crystal; system; theory; remark; lower estimate of log10 of the relative uptake rate, Cu(111) vs. SiOCH, at T = 400 °C; lower estimate of log10 of the relative uptake rate, Cu(111) vs. SiOCH, at T = 550 °C; upper estimate of log10 of the uptake rate on Cu(111) relative to SiOCH at 400 °C; upper estimate of log10 of the uptake rate on Cu(111) relative to SiOCH at 550 °C
bare Cu(111) versus methylated amorphous SiO2 (a model of SiOCH), with 2.8 Si-CH3 and 1.4 OH per nm²; "initial uptake of TiBr4 after the inhibitor (dimethylamino)trimethylsilane (100 Pa; a full layer wherever it stays), precursor at 10 Pa"; transition-state theory on r2SCAN+rVV10 (no better than guessing on published processes); "this method missed its lab check on sticking probabilities; first steps on ideal surfaces, not a film's selectivity; one patch of a glass that a learned potential made; the limits are for a further step that takes 1 s or no time; the slab may have a lower form; this approach missed its lab check on selectivity; uptake on Cu(111) is rough"; 5.4; 2.2; 7.7; 6.9